Computed values

Formula  Symmetry  Method  Remark  ΔHf [eV per atom]  measured
trigonal CaLaAg2As2  #164  WC  doubtful: it includes the strain energy of another functional's geometry  -0.8  -
NaCl-type magnesium selenide  -  DFT-PBEsol  -  -1.3  formation enthalpy = -272 kJ/mol, or -1.41 eV/atom (NaCl type (B1), 298 K)